Simulation summary

trigonal Al3Ni2 (P-3m1), randomly distributed Al_Ni substitutional defects, Ni-site fraction 15%, overall site fraction 6.0/100, no phonons, direction-averaged by LDA + Kubo-Greenwood on PBEsol geometries (remark: not checked against measurements) -> ρ0 33.0 uOhm cm, ratio of residual resistivity ρ0 to defect content 5.5 μΩ cm per % of sites
4H-SiC, P_Si–H_i, hexagonal Si site, spin moment 1 μB in charge state +1 and 0 μB in charge state 0, metastable in charge state 0 by DFT (r2SCAN) (remark: one charge is never the lowest (negative U); such values missed their lab check) -> Franck–Condon relaxation energy in charge state +1 after a vertical transition from charge state 0 0.54 eV, Huang-Rhys parameter for charge state +1, from the relaxed geometry of charge state 0 11, effective mode energy in charge state +1, one-dimensional +1/0 configuration coordinate 45 meV, Franck–Condon relaxation energy in charge state 0 after a vertical transition from charge state +1 0.52 eV, Huang-Rhys parameter for charge state 0, from the relaxed geometry of charge state +1 8.2, effective mode energy in charge state 0, one-dimensional +1/0 configuration coordinate 57 meV